| crystal | symmetry | method | O2 uptake by weight in the first reaction step [%] |
|---|---|---|---|
| trigonal CdHgSe2 | P3221, no. 154 | r2SCAN+rVV10 | 10.2 |